DFT results

compound, symmetry, system, functional, remark, result
first transition state in the aqueous cleavage of the Si-N bond of Si(OH)3-NH2 (a cluster model of silicon nitride) by F⁻, -, "1 further explicit water, etchant at 1 mol/L, associative path; at this point: Si-F forms", ωB97M-V/SMD//B3LYP-D4, -, Si-N WBO (bond to leaving group) 0.81; partial charge on the central Si from IAO population analysis 1.87 e; IAO partial charge of the leaving nitrogen atom -1.06 e; bond order (Wiberg) of the nascent Si–F bond 0.18
perovskite polymorph of CaZrO3, -, "(001) film at +3% biaxial strain, space group Cc, pseudocubic axes a ≤ b, single domain at 0 K and fixed strain", PBEsol, not checked against measurements; r2SCAN+rVV10 missed a lab check of how strain shifts anatase's soft mode, induced polarization along the film normal at E = 1 MV/cm (softer bias polarity) 1.86 μC/cm2; dielectric energy storage density under 1 MV/cm perpendicular to the film for the softer field sign 0.93 J/cm³
"TiN(111) ending in a complete oxygen layer at the would-be nitrogen sites, with every third O atom bonded to H", -, "reaction O-H* + HfCl4 → O-HfCl3* + HCl, surface cell area 0.93 nm²", optB88-vdW//r2SCAN+rVV10, r2SCAN+rVV10 missed its lab check on barriers; a higher saddle may lie on the way; includes a surface proton's move; other bonds change too, Ea from the adsorbed state 0.27 eV
one H sitting in an O vacancy of amorphous Ga-Zn oxide having Ga:Zn = 2:1, -, "Fermi level at the CB minimum, reservoirs ½O2 and ½H2", r2SCAN, "a learned potential made the glass; not checked against measurements; some of its traps are shallow in r2SCAN, and may ionise in a larger cell", "σ(E_f) over sites, q = -1 0.44 eV"
non-polar orthorhombic (Pbcn) HfO2 with Sb on 18.8% of the cation sites and compensating vacancies on 4.69% of the O sites, -, "stress-free, one quasi-random Hf26Sb6O61 cell", HSE06 on r2SCAN+rVV10 geometries, not checked against measurements, "offset of the highest occupied level from that of the polar Pca2_1 phase, aligned at the anions -0.19 eV; conduction band edge relative to that of the polar Pca21 phase, with levels aligned at the anions -0.23 eV"
Ir(111)-(2×2) with 0.25 ML of O in fcc sites, -, "reacted SiH3 (split into Si (on Ir and O), OH (with O from the slab, with no bond to the surface) and 2 × H (on Ir)), coverage = 0.98/nm2", r2SCAN on r2SCAN+rVV10 geometries, other products may be lower, Φ_(surface+adsorbate) 5.03 eV
"SiCl3I(ads) → SiCl3(ads) + I(ads) on Si-terminated RhSi(011) (MnP type, axes b < a < c)", -, -, harmonic transition-state theory on optB88-vdW//rev-vdW-DF2, "the same calculation in rev-vdW-DF2 missed its lab check on barriers; only an estimate, as no saddle converged", "log10 of the forward rate coefficient in s⁻¹ at 200 °C 10.7; log10 of the forward rate coefficient in s⁻¹ at 300 °C 11.0; log10 of the forward rate coefficient in s⁻¹ at 400 °C 11.3; log10(k_rev/s⁻¹) at 300 °C, per site at unit coverages -0.4; common logarithm of the reaction probability per molecule striking the surface from the gas at 300 °C -0.1"
dissociation of adsorbed CuCl into adsorbed Cu and Cl on Al-terminated θ-CuAl2(001), -, -, harmonic transition-state theory on rev-vdW-DF2, "this method missed its lab check on barriers; the surface itself rearranges; no saddle, as the path falls straight to the products", "log10 of the forward rate coefficient in s⁻¹ at 200 °C 10.4; log10 of the forward rate coefficient in s⁻¹ at 300 °C 10.8; log10 of the forward rate coefficient in s⁻¹ at 400 °C 11.0; log10(k_rev/s⁻¹) at 300 °C, per site at unit coverages 10.7; common logarithm of the reaction probability per molecule striking the surface from the gas at 300 °C 0.0"
O in-diffusion saddle point for the Al termination of RuAl(100), -, "O at 1.4 at./nm², between its strongest binding sites on the surface and within 2.15 Å below it", rev-vdW-DF2, -, h_O above the clean-surface top atomic plane -0.27 Å; O–Al nearest-neighbour distance 1.80 Å; O–Ru nearest-neighbour distance 2.03 Å; Bader charge of the oxygen atom -1.22 e
loss of H⁻ from GeH2(NH3) on gas-phase electron attachment to leave neutral GeH(NH3), -, -, ωB97M-V//ωB97X-D3(BJ), not checked against measurements, thermodynamic threshold (T = 0 K) 2.24 eV
otherwise hydrogen-covered (0001) face of GaN subjected to +1.5% strain parallel to the surface, -, "reaction NH2* + H* → NH3(g) (recombinative desorption) at two neighbouring top atoms (Ga-NH2 and Ga-H), three-quarters of the surface atoms H-terminated, A = 1.08 nm² per cell", r2SCAN+rVV10, -, "R(N-H) in the transition-state geometry, new bond 1.43 Å; R(Ga-H) in the transition-state geometry, bond broken 1.81 Å; R(Ga-N) in the transition-state geometry, bond broken 1.93 Å; lower limit of the transition-state imaginary frequency 1195 cm⁻¹"
bare W(110), -, "F atom (in F4Mo; bonded to Mo, and to W of the surface; one of 3 alike) of reacted MoF6 (split into F4Mo (on W) and 2 × F (on W)), coverage 0.88 per nm²", PBEsol ΔSCF on r2SCAN+rVV10 geometries, not checked against measurements; other products may be lower, F 1s core-level shift (CLS) from F bound to Mo in gas-phase MoF6 after conversion to the vacuum scale by adding the adsorbate-free surface's work function -3.51 eV
W5Si3, I4/mcm, "interstitial Si, in an open site, not as a dumbbell, lowest such form found", PBEsol + dilute-defect thermodynamics with r2SCAN vibrations, not checked against measurements, log₁₀ of the thermal-equilibrium defect concentration per lattice site at 400 °C at exact stoichiometry -34.9; log₁₀ of the thermal-equilibrium defect concentration per lattice site at 400 °C for an 0.2 at.% Si excess -31.2; log₁₀ of the thermal-equilibrium defect concentration per lattice site at 400 °C for an 0.2 at.% W excess -36.8
a-InGaZnO (In:Ga:Zn = 2:2:1), -, "O atom (neighbours Ga at 1.82 Å (which has 4 O), Zn at 2.04 Å (5 O), In at 2.20 Å (6 O)), no defects, quench #1, broadening = 1 eV, energy calibrated to expt. ZnO peak", LAK with a full core hole on r2SCAN geometries, such values missed their lab check; a learned potential made the glass, rising-edge energy at 0.25 Mb in the O K-edge absorption spectrum 532.06 eV; spectral centroid Ec of the oxygen K-edge absorption in the range 528 to 548 eV 538.19 eV; O K-edge XAS peak position (1st of 3 peaks) 533.9 eV; hν at the 2nd of 3 O K-edge absorption maxima 535.9 eV; energy position of peak 3 of 3 in the O K-edge absorption spectrum 544.0 eV
orthorhombic zirconium ruthenium phosphide, -, "r²SCAN geometry, b < a < c setting", LAK, -, Fermi velocity averaged over the Fermi surface 3.08 ×10⁵ m/s
"planar fault in OsAl (CsCl prototype, starting configuration 1/2[1 -1 1](1 1 0) APB, resulting shift ≈ [0.65 -0.65 0.5])", -, -, r2SCAN, it slid to another displacement vector as it relaxed, largest interstitial void radius (void center to nearest nucleus) 1.82 Å
otherwise H-covered Si(001)-2×1 with rebonded SB steps, -, "reaction SiH3CH3(g) → SiH2CH3* + H* (dissociative adsorption) at two neighbouring rebonded atoms at a step's foot (bare Ge and bare Ge), 4.73 nm² cell", r2SCAN+rVV10, not checked against measurements, E_ads of the unreacted molecule (negative = bound) -0.45 eV; energy change on going from the separated reactants to the product -2.03 eV
substitutional chlorine impurity (Cl_O) in an amorphous oxide of In and Ga in the atomic ratio 1:1, -, "O site, original bond lengths 2.02 Å (Ga) and 2.09, 2.17, 2.33 Å (In)", HISS, a learned potential made the glass; not checked against measurements; one site in one model, "O vacancy filling energy relative to ½Cl2 (q = 0 empty, q = +1 filled, EF at the CBM, negative if exothermic) -0.74 eV; O vacancy filling energy relative to ½Cl2 (q = +2 empty, q = +1 filled, EF at the CBM, negative if exothermic) -2.89 eV"
a Ge dangling bond (backed by two Si and one Ge) near the interface of SiO2 on relaxed Si0.5Ge0.5(001), -, "1.4 Å into the Si0.5Ge0.5 from interface 1, total charge 0, reaction: Ge• + H2 → Ge-H + H", r2SCAN+rVV10 + transition-state theory with a kT/h prefactor, "one path at one site in one model; the released atom ends up bonded, not free; the same calculation in HSE06 missed its lab check", log10(kf/s⁻¹) with zero-point energy correction at 125 °C -1.8; log10(kf/s⁻¹) with zero-point energy correction at 400 °C 4.5; common logarithm of the zero-point-corrected back-reaction rate in s⁻¹ at 125 °C 3.8; common logarithm of the zero-point-corrected back-reaction rate in s⁻¹ at 400 °C 7.7
reaction Ni(tmeda)Cl* + Al(CH3)3Cl* → Ni(tmeda)(CH3)Cl* + Al(CH3)2Cl* on Al/Ni-terminated NiAl(110), -, tmeda: tetramethylethylenediamine, RPBE//rev-vdW-DF2, this method puts whole depositions too far uphill; a bond is so stretched that an adsorbate may be little more than its pieces, reaction energy with each species adsorbed separately 0.13 eV
InGaZnO4 (R3m) with Si on 25% of the Ga sites (3.1×10²¹ cm⁻³), -, "crystal with Ga and Zn in separate layers, periodic array of neutral dopants, at the undoped r2SCAN lattice, no spin-orbit coupling", TASK on r2SCAN geometries, the same calculation in HSE06 missed its lab check, "BM shift (undoped host, RBA, same electron density n) 1.906 eV; electron optical mass (pristine host, rigid-band model, same carrier concentration) 0.655 m_e; unscreened Drude plasma frequency of the pure host with equivalent rigid-band electron doping 2.54 eV"
decomposition of the NbBr adsorbate to Nb and Br adatoms on silicon-terminated NbSi2(10-12), -, -, r2SCAN+rVV10//rev-vdW-DF2, the same calculation in rev-vdW-DF2 missed its lab check, Ea from the adsorbed reactant 1.09 eV
"gaseous 1,4-C6H4F2⁺", -, "doublet, cation of: 1,4-difluorobenzene", ωB97X-D3(BJ), -, C–F bond length 1.296 Å; shortest distance between two bonded carbon atoms 1.359 Å; bond length r_max(C–C) 1.421 Å; C–H bond length 1.084 Å
bare ruthenium(0001), -, "TiCl4 adsorbed, surface cell area 1.01 nm²", transition-state theory on rev-vdW-DF2//r2SCAN+rVV10, this method missed its lab check on desorption, Arrhenius desorption activation energy of the intact molecule at 250 °C 2.86 eV; common logarithm of k_des in s⁻¹ for the molecularly adsorbed species leaving intact at 150 °C -16.8; common logarithm of k_des in s⁻¹ for the molecularly adsorbed species leaving intact at 250 °C -10.3; common logarithm of k_des in s⁻¹ for the molecularly adsorbed species leaving intact at 350 °C -5.9; common logarithm of k_des in s⁻¹ for the molecularly adsorbed species leaving intact at 450 °C -2.8